DFT results

r2SCAN+rVV10 run on Si (100) covered by ZnCr2O4 (100) finished: work of separation = 2.86 J/m^2, shortest film–substrate distance = 1.65 Å, interface dipole = 0.701 eV
r2SCAN+rVV10 run on Cu (110) covered by PdGe (101) finished: work of separation = 2.85 J/m^2, shortest film–substrate distance = 2.34 Å, work function of the film minus that of the substrate = 0.197 eV
r2SCAN+rVV10 run on trigonal GeO2 (10-11) covered by Li (100) finished: shortest film–substrate distance = 1.87 Å
r2SCAN+rVV10 with HSE06 band edges run on Ag(111) on Ga2O3(0001) (corundum structure) finished: electron Schottky barrier = 2.14 eV